Simulation summary

Calculations on the reaction [C6H6N]* + MoCl5 → Cl* + [C6H6N]MoCl4 at a full inhibitor layer of aniline (bound by aniline + OH* → C6H6N* + H2O; 2.7 per nm²), less one molecule per cell, on amorphous TiO2 film surface with an areal OH density of 4.1/nm² (1.46 nm² slab cell, gas phase at 10 Pa) with transition-state theory on HSE06-D3(BJ)//r²SCAN+rVV10 (remark: not checked against measurements; in the adsorbed product the ligand only bridges to the surface; one patch of a glass that a learned potential made; the separated products may be too high; with estimated vibrations) yield a common logarithm of k_des in s⁻¹ for the volatile product at 400 °C of 12.2.
With transition-state theory on r²SCAN+rVV10, we obtain for the reaction Mo(CO)5* + H2 → Mo(CO)5(H2) (which leaves the surface) on amorphous Ta2O5 (OH density 4.7 nm⁻²) bearing the surface product of Mo(CO)6 → Mo(CO)5* + CO (1.27 nm² slab cell, gas phase at 10 Pa) (remark: not checked against measurements; one patch of a glass that a learned potential made; the slab has a lower form) a common logarithm of k_des in s⁻¹ for the volatile product at 250 °C of 11.6 and a log10 of the reaction probability at 250 °C of -7.2.
Calculations on the reaction [C5H6O2]H* + Hf(NMe2)4 → [C5H6O2]Hf(NMe2)3* + HNMe2 (Hf(NMe2)4 = tetrakis(dimethylamido)hafnium) at a full inhibitor layer of acetylacetone (enol) (bound by Hacac → C5H7O2* + ½ H2; 2.5 per nm²) on clean (0001) surface of ruthenium (1.57 nm² slab cell, gas phase at 10 Pa) with transition-state theory on r²SCAN+rVV10 (remark: not checked against measurements; with estimated vibrations) yield a common logarithm of k_des in s⁻¹ for the volatile product at 250 °C of 10.8 and a log10 of the reaction probability at 250 °C of -8.3.
With transition-state theory on r²SCAN+rVV10, we obtain for the reaction CHO2* + H* → HCOOH at a full inhibitor layer of HCOOH (bound by HCOOH + OH* → CHO2* + H2O; 4.5 per nm²) on amorphous Al2O3 with 7.2 OH per nm² (1.11 nm² cell) (remark: this method missed its lab check on layers' densities and losses; one patch of a glass that a learned potential made; other bonds change too; the slab has a lower form) a common logarithm of k_des in s⁻¹ for the volatile product at 250 °C of 12.5.
Calculations on the reaction O-H* + Ru(dmpd)2 → O-Ru(dmpd)* + Hdmpd (Ru(dmpd)2 = bis(2,4-dimethylpentadienyl)ruthenium) at a full inhibitor layer of bis(dimethylamino)dimethylsilane (bound by SiMe2(NMe2)2 + H* → SiC4H12N* + C2H7N; 2.1 per nm²), less one molecule per cell, on amorphous SiO2 film surface with an areal OH density of 4.1/nm² (1.45 nm² slab cell, gas phase at 10 Pa) with transition-state theory on r²SCAN+rVV10 (remark: not checked against measurements; one patch of a glass that a learned potential made; the reference layer relaxed to a lower form; the slab has a lower form; with estimated vibrations) yield a common logarithm of k_des in s⁻¹ for the volatile product at 250 °C of 6.1 and a log10 of the reaction probability at 250 °C of -10.4.
Calculations on the reaction C4H9S* → C4H8 + SH* at a full inhibitor layer of butanethiol (bound by BuSH + OH* → C4H9S* + H2O; 5.6 per nm²) on Cu2O(100) with 5.6 bridging OH per nm² (a model of copper's native oxide) (1.43 nm² cell) with transition-state theory on r²SCAN+rVV10 (remark: this method missed its lab check on layers' densities and losses) yield a common logarithm of k_des in s⁻¹ for the volatile product at 250 °C of 12.3.
With transition-state theory on HSE06-D3(BJ)//r²SCAN+rVV10, we obtain for the reaction Si-H* + BuSH → Si-SBu* + H2 (BuSH = butanethiol) on (0001) face of beta-Si3N4 carrying 6.0 silicon-hydrogen bonds and 6.0 NH groups per square nanometre (1.50 nm² slab cell, gas phase at 10 Pa) (remark: not checked against measurements) a common logarithm of k_des in s⁻¹ for the volatile product at 250 °C of 12.6.
Calculations on the reaction C4H9S* → C4H8 + S* + H* at a full inhibitor layer of butanethiol (bound by BuSH + OH* → C4H9S* + H2O; 4.1 per nm²) on amorphous WO3 with 4.1 OH per nm² (a model of tungsten's native oxide) (1.46 nm² cell) with transition-state theory on r²SCAN+rVV10 (remark: this method missed its lab check on layers' densities and losses; one patch of a glass that a learned potential made) yield a common logarithm of k_des in s⁻¹ for the volatile product at 250 °C of 12.8.
Calculations on the reaction O-H* + Hf(OtBu)4 → O-Hf(OtBu)3* + tBuOH (Hf(OtBu)4 = tetrakis(tert-butoxo)hafnium) at a full inhibitor layer of aniline (bound by aniline + OH* → C6H6N* + H2O; 4.2 per nm²), less one molecule per cell, on amorphous HfO2 with 6.7 OH per nm² (1.19 nm² cell, gas at 10 Pa) with transition-state theory on ωB97M-V//r²SCAN+rVV10 (remark: not checked against measurements; a surface atom is drawn up, over an unknown barrier; one patch of a glass that a learned potential made; with estimated vibrations) yield a common logarithm of k_des in s⁻¹ for the volatile product at 250 °C of 12.4.
Calculations on the reaction C4H4N* + H2 → pyrrole + H* at a full inhibitor layer of pyrrole (bound by pyrrole → C4H4N* + ½ H2; 4.0 per nm²) on clean (111) surface of copper (1.48 nm² slab cell, gas phase at 10 Pa) with transition-state theory on r²SCAN+rVV10 (remark: this method missed its lab check on layers' densities and losses) yield a common logarithm of k_des in s⁻¹ for the volatile product at 250 °C of 7.9 and a log10 of the reaction probability at 250 °C of -9.7.
With transition-state theory on rev-vdW-DF2//r²SCAN+rVV10, we obtain for the reaction Mo(CO)6 → Mo(CO)5* + CO on wurtzite CoO(0001) with 5.7 bridging OH per nm² (a model of cobalt's native oxide) (1.40 nm² cell, gas at 10 Pa) (remark: not checked against measurements; this method nearly closes the oxide's gap) a common logarithm of k_des in s⁻¹ for the volatile product at 250 °C of 11.5.
With transition-state theory on HSE06-D3(BJ)//r²SCAN+rVV10, we obtain for the reaction Ge-H* + SiH4 → Ge-SiH3* + H2 on H/Si0.5Ge0.5(100)-(2×1) (two H per dimer, one on each atom) (1.22 nm² slab cell, gas phase at 10 Pa) (remark: not checked against measurements; one random arrangement of the alloy) a common logarithm of k_des in s⁻¹ for the volatile product at 250 °C of 12.4.